Interstitial Pt in rhombohedral LaAlO3 in R-3c was studied in DD-RSH-CAM (remark: not converged with the cell's size; a lower state may be missing; spin-orbit coupling matters here, and is left out; less sure for a partly filled d or f shell; r2SCAN misplaces the host's 4f levels; a charge may not be stable; the carriers may be the host's own; the host's gap may be too wide; this method missed its lab check), where its transition level (4+/3+) above E_v equals 0.18 eV and its transition level (4+/3+) below E_c equals 6.20 eV.

A complex of an In dopant on a Hf site and an O-site vacancy in monoclinic hafnium dioxide (O site with Hf coordination number 3 and average bond distance 2.08 Å, supercell moment 1 μB for charge +2, 0 μB for charge +1) was studied in HISS (remark: the host itself traps this carrier about as well; this method missed its lab check), where its double donor level (2+/+) above E_v equals 0.73 eV and its double donor level (2+/+) below E_c equals 5.85 eV.

Within dielectric-dependent range-separated hybrid r²SCAN, Ni adatom on a freestanding 1T-phase PtSe2 monolayer (remark: such values missed their lab check) is found to have an acceptor level (0/−) above E_v of 1.84 eV, an acceptor level (0/−) below E_c of 0.63 eV and an ε(0/-1) vs. vacuum of -4.60 eV.

Within DFT-HSE06, a Ce dopant on a Ta site in B-tantalum(V) oxide (remark: less sure for a partly filled d or f shell; the host's gap is unsure; not checked against measurements) is found to have a transition level (+/−) above E_v of 1.03 eV, a transition level (+/−) below E_c of 3.73 eV, a double acceptor level (−/2−) above E_v of 3.71 eV and a double acceptor level (−/2−) below E_c of 1.05 eV.

Cr in an interstitial position in ordered InAs0.25P0.75 in No. 215 (alloy with an ordered atomic arrangement) was studied in DFT-HSE06 (remark: a lower state may be missing; less sure for a partly filled d or f shell; a charge may not be stable; this method missed its lab check), where its double donor level (2+/+) above E_v equals 0.09 eV and its double donor level (2+/+) below E_c equals 1.05 eV.

a vacancy of Pt in free-standing monolayer 1T-PtS2 was studied in r²SCAN+rVV10+SOC (remark: such values missed their lab check), where its acceptor level (0/−) above E_v equals 1.71 eV, its acceptor level (0/−) below E_c equals 0.30 eV and its ε(0/-1) vs. vacuum equals -4.89 eV.

Within rev-vdW-DF2, Si_In defect in a free-standing InSe monolayer (remark: a shallow level, mostly set by the cell's size; depends on the cell's size; such values missed their lab check) is found to have a donor level (+/0) above E_v of 1.09 eV, a donor level (+/0) below E_c of 0.37 eV and an ε(+1/0) vs. vacuum of -5.06 eV.

Within DFT-HSE06, P on N's site in β-Si3N4 in P63/m (on the N site with 3 Si neighbours at a mean 1.74 Å, net spin 1 μB at charge +1 and 0 μB at charge 0, in a metastable form at charge +1) (remark: one charge is never the lowest (negative U)) is found to have a donor level (+/0) above E_v of 0.85 eV and a donor level (+/0) below E_c of 4.92 eV.

Within r²SCAN with HSE06 band edges, Cr on Zn's site in zinc-blende ZnSe in F-43m (remark: less sure for a partly filled d or f shell; a charge may not be stable; the host's gap may be too narrow; this method missed its lab check) is found to have a double donor level (2+/+) above E_v of 0.04 eV and a double donor level (2+/+) below E_c of 2.38 eV.

Within HSE06 + a hydrogenic model with r²SCAN's band mass, Mg in an interstitial position in 1T-hafnium disulphide in No. 164 (remark: a lower state may be missing; this method missed its lab check) is found to have a double donor level (2+/+) above E_v of 1.74 eV, a double donor level (2+/+) below E_c of 0.10 eV, a donor level (+/0) above E_v of 1.81 eV and a donor level (+/0) below E_c of 0.02 eV.

B in an interstitial position in ordered In0.75Al0.25As in No. 215 (alloy with an ordered atomic arrangement) was studied in r²SCAN+rVV10 with HSE06 band edges (remark: a charge may not be stable; a lower state may be missing; spin-orbit coupling matters here, and is left out), where its transition level (3+/+) above E_v equals 0.03 eV and its transition level (3+/+) below E_c equals 1.01 eV.

Within DFT-HSE06, a Mn dopant on a Si site in 4H-carborundum (most stable geometry for each charge state) (remark: not checked against measurements) is found to have a donor level (+/0) above E_v of 1.05 eV, a pressure coefficient of ε(+1/0) − E_V of 12 meV/GPa and a pressure coefficient of the energy separation from the (+1/0) level up to the CBM of -9 meV/GPa.